{"formula": "YSc2S3", "sg": "No. 164", "case": "(10-10)-oriented surface, slab thickness = 9.6 Å", "xc": "LDA", "work function Φ [eV]": 3.85}
{"formula": "Pt3AuZn4", "sg": "No. 123", "case": "(110)-oriented surface, slab thickness = 10.1 Å", "xc": "PBEsol", "work function Φ [eV]": 4.85}
{"formula": "Co2Pd", "sg": "No. 189", "case": "(10-10)-oriented surface, slab thickness = 15.5 Å", "xc": "HSEsol", "work function Φ [eV]": 4.40}
{"formula": "TaIr5", "sg": "No. 65", "case": "(100)-oriented surface, slab thickness = 3.9 Å", "xc": "PBEsol", "work function Φ [eV]": 5.15}
{"formula": "PdAuBi4", "sg": "No. 14", "case": "(010)-oriented surface, slab thickness = 13.6 Å", "xc": "r2SCAN", "work function Φ [eV]": 4.11}
{"formula": "TiZn", "sg": "No. 123", "case": "(101)-oriented surface, slab thickness = 13.5 Å", "xc": "PBEsol", "work function Φ [eV]": 4.41}
{"formula": "V9W", "sg": "P21/m", "case": "(100) surface, 14.0 Å film", "xc": "r2SCAN+SOC", "work function Φ [eV]": 3.91}
{"formula": "Ba2Al", "sg": "No. 12", "case": "(010)-oriented surface, slab thickness = 6.8 Å", "xc": "r2SCAN", "work function Φ [eV]": 2.25}
{"formula": "Mg3Y3Ir2Au", "sg": "No. 189", "case": "(10-10)-oriented surface, slab thickness = 6.4 Å", "xc": "optB88-vdW", "work function Φ [eV]": 3.36}
{"formula": "AuIn", "sg": "No. 194", "case": "(10-10)-oriented surface, slab thickness = 3.7 Å", "xc": "LDA", "work function Φ [eV]": 4.19}
{"formula": "SrAuP", "sg": "I-4m2", "case": "(100) surface, 8.6 Å film", "xc": "PBEsol", "work function Φ [eV]": 3.20}
{"formula": "NbMo3S8", "case": "neutral Mo vacancy (site 2 of 3) in a sheet, 36-atom cell", "xc": "r2SCAN+rVV10", "work function Φ [eV]": 6.05}
{"formula": "NbSnSe4", "sg": "No. 12", "case": "two-dimensional (2D) nanosheet, 1-layer", "xc": "rev-vdW-DF2", "remark": "doubtful", "work function Φ [eV]": 5.57}
{"formula": "CuPSe", "sg": "No. 62", "case": "(001)-oriented surface, slab thickness = 10.7 Å", "xc": "HISS", "work function Φ [eV]": 5.59}
{"formula": "NiSn", "sg": "P6/mmm", "case": "(10-11) surface, 8.3 Å film", "xc": "r2SCAN", "work function Φ [eV]": 4.71}
{"formula": "GeSiC", "sg": "No. 8", "case": "(010)-oriented surface, slab thickness = 8.3 Å", "xc": "r2SCAN", "remark": "doubtful: the cell may not be fully relaxed", "work function Φ [eV]": 4.51}
{"formula": "Mg6AuBi2", "sg": "No. 189", "case": "(10-10)-oriented surface, slab thickness = 13.2 Å", "xc": "HSE06", "remark": "doubtful", "work function Φ [eV]": 3.70}
{"formula": "TaRuRhGe", "case": "(100) film, about 8 Å thick, with Pt for the outermost Rh", "xc": "r2SCAN", "work function Φ [eV]": 4.77}
{"formula": "Ta4Mo3", "sg": "No. 166", "case": "(0001)-oriented surface, slab thickness = 19.6 Å", "xc": "r2SCAN", "work function Φ [eV]": 3.74}
{"formula": "SrCo2Ga5", "sg": "No. 71", "case": "(100)-oriented surface, slab thickness = 9.9 Å", "xc": "HSE06", "work function Φ [eV]": 3.95}
{"formula": "Sc3Rh4Zn", "sg": "No. 166", "case": "(10-10)-oriented surface, slab thickness = 5.1 Å", "xc": "PBEsol", "work function Φ [eV]": 3.75}
{"formula": "half-Heusler ScNiBi", "sg": "No. 216", "case": "(110)-oriented surface, slab thickness = 10.9 Å", "xc": "r2SCAN", "work function Φ [eV]": 3.79}
{"formula": "MoRu2", "case": "(0001)-cut slab, ≈13-Å-thick layer", "xc": "HSE06", "work function Φ [eV]": 4.51}
{"formula": "YCoSi", "sg": "No. 129", "case": "(100)-oriented surface, slab thickness = 5.9 Å", "xc": "r2SCAN", "work function Φ [eV]": 3.33}